Simulation summary

According to DFT-r2SCAN, BaSrLaBiO₆ in Pc, monoclinic has a d_NN(Bi–O) of 2.10 Å, a d_NN(La–O) of 2.40 Å, a d_NN(Sr–O) of 2.42 Å and a d_NN(Ba–O) of 2.61 Å.
At the r2SCAN+rVV10 level, SbP2 in C2/m shows an imaginary part of the interband dielectric function at 3 eV of 9.6 and an imaginary part of the interband dielectric function at 5 eV of 14.
According to DFT-r2SCAN, PdAu₅Bi₄ in I4, tetragonal has an unscreened Drude ħω_p of 5.16 eV, a minimum principal-axis bare plasma energy ħω_p,min of 4.64 eV, a lowest plasmon frequency of 10.21 eV, a −ε_1/ε_2 at 633 nm of 0.72, an α_s (opaque sample) of 26 % and a VLT (10 nm film) of 21 %.
According to r2SCAN+U, RbCaUCl₆ in P-31c, trigonal has an EFG V_zz (Rb) of -0.175 ×10²¹ V/m², a η_Q(Rb) of 0.00, a magnitude of the Rb quadrupole coupling constant of 0.566 MHz, a position of the highest-frequency peak in the rubidium NQR spectrum of 0.283 MHz, an EFG V_zz (Ca) of 0.193 ×10²¹ V/m² and a η_Q(Ca) of 0.00.
At the r2SCAN+SOC level, La₃AgSnSe₇ in P6₃, hexagonal shows a Δ_SO of 0.34 eV, a spin-orbit-induced spin splitting in the valence band of 12 meV, a spin-splitting coefficient α_VB of 0.22 eV Å and a conduction band spin-splitting energy of 3 meV.
According to DFT-HSE06, Sr₃BiAlO₆ in P2₁/c, monoclinic has a computed E_gap of 3.08 eV.
According to r2SCAN shifted to the HSE06 gap, BaYBS₄ in P2₁/m, monoclinic has a refractive index at 589 nm in a direction 51° from the a axis of 2.41, an index of refraction along b at a wavelength of 589 nm of 2.42 and a 589 nm refractive index for polarization 32° off the c-axis of 2.47.
At the r2SCAN+rVV10 level, C₁₃H₁₃ClN₄O in P-1, triclinic shows an elastic stiffness C11 of 27.6 GPa, an elastic stiffness C12 of 8.5 GPa, an elastic stiffness C13 of 7.0 GPa, an elastic stiffness C22 of 28.4 GPa, an elastic stiffness C23 of 10.4 GPa and an elastic stiffness C33 of 15.5 GPa.
At the DFT-r2SCAN level, Fe3NiPt2 in C2/m shows a log-log slope of magnetic moment versus volume of 0.45 and a B of 203 GPa.
According to DFT-r2SCAN, Cu₂MnGeS₄ in I-42m, tetragonal has a d_NN(Ge–S) of 2.25 Å, a d_NN(Cu–S) of 2.29 Å and a d_NN(Mn–S) of 2.42 Å.
At the r2SCAN+rVV10 level, RbCuAsCl6 in C2 shows a hole eff. mass (a direction) of 5.3 m₀ and a hole effective mass along c of 34 m₀.
According to r2SCAN+rVV10 shifted to the HSE06 gap, C14H12Cl2Cu2N6 in C2/c has a computed absorption onset relative to the band gap of 0.32 eV, an optical absorption edge at 10 μm⁻¹ (direct transitions only) of 2.81 eV, a direct contribution to the absorption coefficient at 589 nm of 0.00 per μm and an ideal solar cell efficiency for a 0.5 μm thick absorber with direct absorption only of 7.5 %.